{"formula": "chlorinated rutile TiO2(110), with 2.6 terminal Cl and 2.6 bridging Cl per nm²", "case": "surface Ti atom (bonded to 4 O and Cl, and to F of the adsorbate; 2.6 Å below the adsorbate-free surface's top heavy atom) beside reacted F2 (split into 2 × F (on Ti)), coverage 0.87 per nm²", "xc": "r2SCAN on r2SCAN+rVV10 geometries", "remark": "other products may be lower; less sure, as electrons probably drifted into a level that the hole pulls down", "Bader charge of Ti (with the core hole, counting its charge) [e]": 2.08}
{"formula": "hafnon (HfSiO₄)", "case": "Bi substitutional on Hf, charge 0, spin 1/2, about D2d symmetry, nucleus: Bi with 8 O at 2.21 to 2.35 Å, part of the defect and with the most spin", "xc": "DD-PBE0 on HSE06 geometries", "remark": "the isotropic part lacks core polarization", "isotropic ²⁰⁹Bi hyperfine coupling a [MHz]": 36035, "axial ²⁰⁹Bi hyperfine coupling b (A∥ = a + 2b) [MHz]": 8.37}
{"formula": "bare Cu2O(111)", "case": "surface Cu atom (bonded to O; 2.8 Å below the adsorbate-free surface's top heavy atom) beside reacted Si2Cl6 (split into Cl4Si2 (on Cu and O) and 2 × Cl (on Cu)), coverage 0.81 per nm²", "xc": "HSE06 ΔSCF on r2SCAN+rVV10 geometries", "remark": "its lab check passed, but had no case like this; another termination may be more stable; the surface is metastable, as it has a lower form; its calibration, in a metal, may not carry over; other products may be lower; less sure, as electrons probably drifted into a level that the hole pulls down; less sure for a transition metal in a compound", "core-level Cu 2p3/2 binding energy (from the vacuum level of the adsorbate-free surface, calibrated to one measured line) [eV]": 937.58}
{"formula": "amorphous SiO₂ with 4.1 F atoms/nm²", "case": "Hf atom (bonded to 4 O, and to O of the surface) of intact adsorbed Hf(OMe)4, surface concentration Γ = 0.69 nm⁻²", "xc": "HSE06 ΔSCF on r2SCAN+rVV10 geometries", "remark": "its lab check passed, but had no case like this; one small patch, and a learned potential made the glass; the surface is metastable, as it has a lower form; its calibration, in a metal, may not carry over; at best metastable, as a reacted form is lower; less sure for a transition metal in a compound", "core-level Hf 4f7/2 binding energy (from the vacuum level of the adsorbate-free surface, calibrated to one measured line) [eV]": 22.56}
{"formula": "the third transition state in the aqueous cleavage of the Si-N bond of Si(NH2)(OH)2-NH2 (a cluster model of silicon nitride) by H2PO4⁻", "case": "3 further explicit waters, etchant at 1 mol/L, associative path; at this point: Si-N breaks", "xc": "B3LYP-D4/C-PCM", "Si-N distance (bond to the leaving group) [Å]": 2.722, "magnitude of the imaginary frequency [cm-1]": 110}
{"formula": "Si–O bond cleavage in Si(OSiH₃)₂F-OSiH₃ (SiO₂ cluster model) by acetic acid in aqueous solution", "case": "plus 3 explicit H2O, etchant conc. 1 M, proceeding associatively on a path other than the lowest found", "xc": "ωB97M-V/SMD//B3LYP-D4", "remark": "this method missed its lab check", "Gibbs energy barrier at 25 °C (largest rise from the reactants or any minimum reached first) [kJ/mol]": 76.3}
{"formula": "short-circuited Pt(001)/BaTiO₃(001)/Pt(001) capacitor with a tetragonal P4mm film", "case": "17 cation planes thick, ending in TiO2, fcc Pt strained to fit the film, abrupt single-domain model, with Sn in place of all the outermost cations at its top interface, polarized toward the top interface, reached by spontaneous reversal from the opposite polarity, at the interface that the polarization points away from", "xc": "r2SCAN+rVV10", "remark": "not checked against measurements", "areal density of contacts from the film's O to the electrode's Pt [per nm²]": 12.7, "shortest length of contacts from the film's O to the electrode's Pt [Å]": 2.11, "mean length of contacts from the film's O to the electrode's Pt [Å]": 2.11, "areal density of contacts from the film's Ti to the electrode's Pt [per nm²]": 25.4, "shortest length of contacts from the film's Ti to the electrode's Pt [Å]": 2.95, "mean length of contacts from the film's Ti to the electrode's Pt [Å]": 2.95}
{"formula": "an extra Mo atom in amorphous Hf2Si2O5N2", "case": "charge 0, mean over cells", "xc": "r2SCAN meta-GGA", "remark": "not checked against measurements; a learned potential made the glass", "barrier to migrate 10 Å from its lowest site [eV]": 2.57}
{"formula": "NiSi2", "sg": "Fm-3m", "case": "Mo on Si's site", "xc": "optB86b-vdW on r2SCAN geometries", "remark": "not checked against measurements", "solution energy (against bulk Mo and bulk Si) [eV]": 1.17}
{"formula": "monoclinic HfO₂", "case": "Nb-Si pair (Nb_Hf–Si_Hf), charge state 0, C1 symmetry", "xc": "PBEsol at r2SCAN's lattice", "mean distance from Si to 3 O neighbours (for the defect's Si) [Å]": 1.681}
{"formula": "gaseous Zr(OiPr)4", "case": "name: tetraisopropoxozirconium", "xc": "G0W0@ωB97X-D3(BJ)//ωB97X-D3(BJ)", "remark": "not checked against measurements", "binding energy of occupied level 1 (counted from the highest, with levels of like energy grouped) [eV]": 9.6, "binding energy of occupied level 2 (counted from the highest, with levels of like energy grouped) [eV]": 10.1, "binding energy of occupied level 3 (counted from the highest, with levels of like energy grouped) [eV]": 10.3, "binding energy of occupied level 4 (counted from the highest, with levels of like energy grouped) [eV]": 10.7, "binding energy of occupied level 5 (counted from the highest, with levels of like energy grouped) [eV]": 12.6, "binding energy of occupied level 6 (counted from the highest, with levels of like energy grouped) [eV]": 12.8}
{"formula": "AlH(CH₃)₂* dissociation to AlH(CH₃)* and CH₃* on Al–Co-terminated CoAl(110) with an adlayer of 14.3 Al atoms nm⁻²", "case": "lateral cell area: 0.91 nm²", "xc": "r2SCAN+rVV10//rev-vdW-DF2", "remark": "this method puts whole depositions too far uphill; it may split as it lands; the slab's lower magnetic state isn't used", "reaction energy (each species adsorbed separately) [eV]": -0.35}
{"formula": "amorphous In-Zn oxide (In:Zn = 1:3)", "case": "O atom (bonded to 4 Zn; 3.01 Å from the defect) at interstitial H (charge -1; as H on metal; nearest metals Zn at 1.6 Å, Zn at 1.9 Å, In at 2.2 Å, Zn at 3.0 Å and Zn at 3.1 Å)", "xc": "r2SCAN meta-GGA", "remark": "not checked against measurements; a learned potential made the glass; usually not the lowest form at this charge; without the cell's charged background, about 0.2 eV higher per unit of positive charge; with the core hole its sign may differ", "initial-state O 1s binding-energy shift (relative to its element's mean in the defect-free film) [eV]": 0.03, "initial-state O 1s binding-energy shift (relative to the same atom without the defect) [eV]": -0.05}
{"formula": "(0001) face of 4H-SiC with one hydrogen atom bonded to every surface silicon atom", "case": "etch step (*C)SiH3 + *Si-H → *C-*Si + SiH4(g), where the two that stay were already bonded before the step (SiH4 leaving, with a neighbour's H; once the site has reacted with 2 H2), 0.98 nm² slab model", "xc": "transition-state theory on r2SCAN+rVV10", "remark": "this method missed its lab check on barriers; on the hexagonally stacked one of this polytype's two terraces", "log10 of the rate constant of crossing the barrier in s⁻¹ (25 °C)": -6.4, "log10 of the rate constant of crossing the barrier in s⁻¹ (250 °C)": 2.2, "log10 of the rate constant of crossing the barrier in s⁻¹ (600 °C)": 6.8}
{"formula": "gaseous MoO2EtCl", "case": "name: chloro(ethyl)dioxomolybdenum", "xc": "binary-encounter-Bethe (BEB) theory on G0W0 levels//ωB97X-D3(BJ)", "remark": "not checked against measurements", "total electron-impact ionization cross section at 12 eV [Å²]": 0.132, "total electron-impact ionization cross section at 15 eV [Å²]": 1.54, "total electron-impact ionization cross section at 20 eV [Å²]": 5.22, "total electron-impact ionization cross section at 30 eV [Å²]": 10.5, "total electron-impact ionization cross section at 50 eV [Å²]": 15.1, "total electron-impact ionization cross section at 70 eV [Å²]": 16.3}
{"formula": "pre-reaction complex of the gas-phase ligand exchange NiCl₂ + GeH₄ → NiHCl + GeH₃Cl", "case": "spin multiplicity 3", "xc": "r2SCAN-D4//ωB97X-D3(BJ)", "remark": "not checked against measurements", "enthalpy at 298 K relative to the separated reactants [kJ/mol]": -31.3}
{"formula": "Ti–N bond-breaking reaction of TiF₃-NH₂ (a cluster representing an oxidized titanium nitride surface) with F⁻ in water", "case": "3 added explicit waters, c(etchant) = 1 mol/L, via initial addition of the new group to the metal", "xc": "LC-ωPBE-D3(BJ)/SMD//B3LYP-D4", "remark": "this method missed its lab check; the change with temperature is unreliable; the metal has fewer neighbors than in many solids, so may react far more easily than its film; the metal may hold too few waters; ωB97M-V's barriers on metals are below measured ones", "log10 of the Eyring rate per bond in s⁻¹ (80 °C, 1 mol/L of etchant)": 6.8}
{"formula": "amorphous 5:1:6 indium-gallium-zinc oxide", "case": "H atom (neighbours Zn at 1.66 Å (which has 3 O), Zn at 1.74 Å (3 O); nearest O at 2.64 and 2.93 Å) at an O vacancy holding two H (charge +2; as one H on metal and a hydroxyl; the missing O was bonded to 1 In and 2 Zn; nearest metals Zn at 1.9 Å, Zn at 2.0 Å, In at 2.2 Å, Zn at 2.7 Å and Zn at 3.1 Å)", "xc": "r2SCAN meta-GGA", "remark": "such values missed their lab check, which had only other elements; a learned potential made the glass", "quadrupole coupling C_Q of ²H [MHz]": 0.067, "field-gradient asymmetry η": 0.31}
{"formula": "outward N diffusion at the Si-terminated (112) surface of tetragonal WSi₂", "case": "most weakly bound atom of a 4.8 atoms/nm² N adlayer (4 per cell), the rest remaining adsorbed, from its most stable site at a depth of 2.15–4.3 Å to its most stable subsurface site within 2.15 Å of the surface", "xc": "r2SCAN+rVV10 on rescaled rev-vdW-DF2 geometries", "remark": "not checked against measurements", "overall barrier (without zero-point energy) [eV]": 0.63}
{"formula": "bilayer of HfSSe (Se-Hf-S from the bottom) on HfSSe (S-Hf-Se from the bottom) midway between AbC AbC and AbC BcA stacking", "case": "stacking notation starts at the bottom, capitals mark anions", "xc": "r2SCAN+rVV10", "remark": "not checked against measurements", "energy relative to AbC AbC stacking [meV per unit cell]": 24.38, "interlayer spacing between the facing atomic planes [Å]": 3.297}
{"formula": "[Rh(H₂O)₆]³⁺(aq) + C₃H₃N₂⁻(aq) ⇌ [Rh(C₃H₄N₂)(OH)(H₂O)₄]²⁺(aq) + H₂O", "case": "ligand, in any protonation state: pyrazole", "xc": "ωB97M-V/SMD//B3LYP-D4 with 12 explicit outer waters", "remark": "this method missed its lab check; the method's mean absolute error on like measurements is 2.5 log units", "log10 of the binding constant at 25 °C": 19.9, "standard Gibbs energy of reaction at 25 °C [kJ/mol]": -113.8}
{"formula": "clean (101̄0)-oriented GaN surface", "case": "C atom (in CH3; bonded to 3 H, and to Ga of the surface) of reacted SiHMe3 (split into C2H7Si (on N) and CH3 (on Ga)), surface concentration Γ = 1.01 nm⁻²", "xc": "r2SCAN ΔSCF on r2SCAN+rVV10 geometries", "remark": "its lab check passed, but had no case like this; other products may be lower", "core-level C 1s binding energy (from the vacuum level of the adsorbate-free surface, calibrated to one measured line) [eV]": 288.53}
{"formula": "monoclinic ZrO2", "sg": "P21/c", "case": "C on O's site next to Sc on Zr's site, in its lowest form at each charge", "xc": "r2SCAN meta-GGA", "remark": "the supercell may bias an open shell's anisotropy; not checked against measurements", "lowest principal value of the elastic dipole (positive if it expands the crystal) (charge +1, Fermi level at the valence band top) [eV]": -0.1, "middle principal value of the elastic dipole (positive if it expands the crystal) (charge +1, Fermi level at the valence band top) [eV]": 2.5, "highest principal value of the elastic dipole (positive if it expands the crystal) (charge +1, Fermi level at the valence band top) [eV]": 7.8}
{"formula": "single Pt adatom on 1.5% biaxially tensile-strained Ti(0001)", "xc": "DFT (PBEsol)", "distance to the nearest Ti atom (at its lowest site) [Å]": 2.45, "height above the clean surface's outermost atom (at its lowest site) [Å]": 1.71, "magnitude of its Hirshfeld spin moment (at its lowest site) [μB]": 0.00}